Computed values

An N atom (bonded to 6 Ta at 2.18 to 2.29 Å; 3.2 Å from the defect's centre; 4.4 Å into the electrode from the electrode's outer plane) at an N vacancy (4.4 Å into the electrode from the electrode's outer plane) in a stack of amorphous Al₂O₃ sandwiched between TaN(001) electrodes with 4.8 additional O atoms/nm² was studied in PBEsol ΔSCF on r²SCAN geometries (remark: atoms' shifts narrowly missed their lab check; one small model of the interface; the stack has a lower, rebuilt form), where its core-level N 1s binding energy (from the Fermi level, calibrated to one measured line) equals 398.07 eV, its core-level N 1s binding-energy shift (relative to the mean line inside the electrode without the defect) equals -0.36 eV, its initial-state part of the N 1s shift (relative to the mean line inside the electrode without the defect) equals -0.28 eV and its final-state (screening) part of the N 1s shift (relative to the mean line inside the electrode without the defect) equals -0.08 eV.
Within DFT-HSE06, fluorine substituting for oxygen in amorphous Ga₂O₃ (in place of an O atom that had three Ga nearest neighbors at 1.83, 1.91 and 1.92 Å) (remark: a learned potential made the glass; not checked against measurements; one site in one model) is found to have a Fermi level, counted upwards from the conduction band minimum, at which the ion takes two electrons and parts into a neutral O vacancy and a distant ion (charge +1) of -0.26 eV.
Within DFT-PBEsol, Sn on Mo's site at the ⟨100⟩ edge dislocation in Mo [Im-3m] (Burgers vector ⟨100⟩, line along ⟨011⟩, glide plane (011), one defect per 8.9 Å of line) is found to have a distance from Sn to its nearest atom (in the bulk) of 2.78 Å and a Löwdin charge of Sn (in the bulk) of -0.34 e.
Within HSE06 on r²SCAN geometries, an O atom (bonded to 3 Ga; 2.72 Å from the defect) at an O vacancy holding two H (charge +2; as one H on metal and a hydroxyl; the missing O was bonded to 1 Ga and 3 Zn; nearest metals Zn at 1.8 Å, Zn at 1.9 Å, Ga at 2.2 Å, Zn at 2.9 Å and Ga at 3.3 Å) in amorphous In-Ga-Zn-O (In:Ga:Zn = 1:3:2) (remark: such values missed their lab check; a learned potential made the glass) is found to have a quadrupole coupling C_Q of ¹⁷O of 4.59 MHz.
A Mn-on-In substitution in c-indium oxide (In site in a shell of 6 O, mean radius 2.18 Å, charge states +1 and 0 with net moments of 3 μB and 4 μB respectively, the 0 state being metastable) was studied in HISS (remark: such values missed their lab check), where its relaxation energy (charge +1, from the geometry of charge 0) equals 1.33 eV, its Huang Rhys factor (charge +1, from the geometry of charge 0) equals 29, its effective phonon energy (charge +1, along the +1/0 configuration coordinate) equals 42 meV, its relaxation energy (charge 0, from the geometry of charge +1) equals 1.49 eV, its Huang Rhys factor (charge 0, from the geometry of charge +1) equals 40 and its effective phonon energy (charge 0, along the +1/0 configuration coordinate) equals 35 meV.
Within DFT-r2SCAN, the complex formed by a vacant O site and the H interstitial in α-quartz germanium dioxide (charge +1, C1 symmetry, local vibrational mode: the 2nd highest of 4, a bend or wag of H across its bond to O) is found to have an isotope shift of the harmonic wavenumber (¹⁸O in place of ¹⁶O at an O 1.00 Å from the defect's H) of -4.9 cm-1.
Within DFT-PBEsol, interstitial N in rock-salt TaC [Fm-3m] (in the lowest form on its migration path) (remark: not checked against measurements) is found to have a lowest principal value of the elastic dipole (positive if it expands the crystal) of 20.4 eV, a middle principal value of the elastic dipole (positive if it expands the crystal) of 20.4 eV and a highest principal value of the elastic dipole (positive if it expands the crystal) of 24.9 eV.
Within DFT-r2SCAN, the (10-16)[1-210] symmetric tilt grain boundary in hcp Zr (remark: this method missed its lab check) is found to have a grain boundary energy of 0.725 J/m² and an excess volume per area of 0.10 Å.